(017)-oriented Nb₃B₄ surface [Immm, No. 71]; DFT-r2SCAN; surface formation energy 3.08 J/m^2
Zn3Al2S6 [R3], (01-12) surface; r2SCAN+rVV10; surface formation energy 0.87 J/m^2